| formula | space group | functional | result |
|---|---|---|---|
| V3NiAl | P21/m | r²SCAN | EFG V_zz (Ni) -0.22 ×10²¹ V/m²; asymmetry parameter of the electric field gradient at Ni 0.47; abs(C_Q) for Ni 0.868 MHz; maximum nickel nuclear quadrupole resonance (NQR) frequency 0.450 MHz; EFG V_zz (Al) -0.17 ×10²¹ V/m²; asymmetry parameter of the electric field gradient at Al 0.95 |
| C15H12N4O4S | P-1 | r2SCAN+rVV10 | EFG V_zz (S) 17.3 ×10²¹ V/m²; asymmetry parameter of the electric field gradient at S 0.75; abs(C_Q) for S 29.1 MHz; maximum sulfur nuclear quadrupole resonance (NQR) frequency 15.8 MHz |
| Hf3GeAs2 | Immm | r²SCAN | EFG V_zz (Ge) 1.26 ×10²¹ V/m²; asymmetry parameter of the electric field gradient at Ge 0.11; abs(C_Q) for Ge 5.97 MHz; maximum germanium nuclear quadrupole resonance (NQR) frequency 0.994 MHz; EFG V_zz (As) -1.02 ×10²¹ V/m²; asymmetry parameter of the electric field gradient at As 0.11 |
| Fe2AlB2 | P4/mbm | r²SCAN | EFG V_zz (Fe) 1.99 ×10²¹ V/m²; asymmetry parameter of the electric field gradient at Fe 0.50; EFG V_zz (Al) 0.26 ×10²¹ V/m²; asymmetry parameter of the electric field gradient at Al 0.00; abs(C_Q) for Al 0.922 MHz; maximum aluminum nuclear quadrupole resonance (NQR) frequency 0.277 MHz |
| CaMg3 | Cmcm | r²SCAN | EFG V_zz (Ca) 0.86 ×10²¹ V/m²; asymmetry parameter of the electric field gradient at Ca 0.08; abs(C_Q) for Ca 0.844 MHz; maximum calcium nuclear quadrupole resonance (NQR) frequency 0.181 MHz |
| lanthanum polyphosphate | Cc | r²SCAN | EFG V_zz (La) -7.34 ×10²¹ V/m²; asymmetry parameter of the electric field gradient at La 0.29; abs(C_Q) for La 36.5 MHz; maximum lanthanum nuclear quadrupole resonance (NQR) frequency 7.76 MHz |
| Li2TlMnCl8 | P-1 | r2SCAN+U | EFG V_zz (Mn) -1.51 ×10²¹ V/m²; asymmetry parameter of the electric field gradient at Mn 0.05; abs(C_Q) for Mn 12.1 MHz; maximum manganese nuclear quadrupole resonance (NQR) frequency 3.62 MHz |
| GdVB4 | Pbam | r²SCAN | EFG V_zz (Gd) -6.35 ×10²¹ V/m²; asymmetry parameter of the electric field gradient at Gd 0.93; abs(C_Q) for Gd 195 MHz; maximum gadolinium nuclear quadrupole resonance (NQR) frequency 111 MHz; EFG V_zz (V) 5.33 ×10²¹ V/m²; asymmetry parameter of the electric field gradient at V 0.89 |
| LaInGa | P3m1 | r²SCAN | EFG V_zz (La) 3.82 ×10²¹ V/m²; asymmetry parameter of the electric field gradient at La 0.00; abs(C_Q) for La 19.0 MHz; maximum lanthanum nuclear quadrupole resonance (NQR) frequency 4.08 MHz; EFG V_zz (In) 0.74 ×10²¹ V/m²; asymmetry parameter of the electric field gradient at In 0.00 |
| HfTi2Fe3 | P4/mmm | r²SCAN | EFG V_zz (Hf) -2.36 ×10²¹ V/m²; asymmetry parameter of the electric field gradient at Hf 0.00; abs(C_Q) for Hf 192 MHz; maximum hafnium nuclear quadrupole resonance (NQR) frequency 41.2 MHz; EFG V_zz (Ti) 0.12 ×10²¹ V/m²; asymmetry parameter of the electric field gradient at Ti 0.00 |
| SrCaZnSbAs | Cmc21 | r2SCAN+rVV10 | EFG V_zz (Sr) 4.12 ×10²¹ V/m²; asymmetry parameter of the electric field gradient at Sr 0.47; abs(C_Q) for Sr 30.4 MHz; maximum strontium nuclear quadrupole resonance (NQR) frequency 4.97 MHz; EFG V_zz (Ca) -0.78 ×10²¹ V/m²; asymmetry parameter of the electric field gradient at Ca 0.77 |
| V3C | Pmmn | r²SCAN | EFG V_zz (C) 1.06 ×10²¹ V/m²; asymmetry parameter of the electric field gradient at C 0.65 |
| CaLaNi2In4 | Amm2 | r²SCAN | EFG V_zz (Ca) 2.17 ×10²¹ V/m²; asymmetry parameter of the electric field gradient at Ca 0.97; abs(C_Q) for Ca 2.14 MHz; maximum calcium nuclear quadrupole resonance (NQR) frequency 0.412 MHz; EFG V_zz (La) 8.09 ×10²¹ V/m²; asymmetry parameter of the electric field gradient at La 0.18 |
| AgVAsO6 | C2/c | r²SCAN | EFG V_zz (Ag) -9.51 ×10²¹ V/m²; asymmetry parameter of the electric field gradient at Ag 0.20; EFG V_zz (V) -6.26 ×10²¹ V/m²; asymmetry parameter of the electric field gradient at V 0.75; abs(C_Q) for V 7.87 MHz; maximum vanadium nuclear quadrupole resonance (NQR) frequency 1.58 MHz |
| Ca4AgAu5 | P4/mmm | r²SCAN | EFG V_zz (Ag) 6.31 ×10²¹ V/m²; asymmetry parameter of the electric field gradient at Ag 0.00 |
| YPd4Ge2 | P42/mnm | r²SCAN | EFG V_zz (Y) 3.89 ×10²¹ V/m²; asymmetry parameter of the electric field gradient at Y 0.70; EFG V_zz (Pd) -4.58 ×10²¹ V/m²; asymmetry parameter of the electric field gradient at Pd 0.35; abs(C_Q) for Pd 73.1 MHz; maximum palladium nuclear quadrupole resonance (NQR) frequency 21.4 MHz |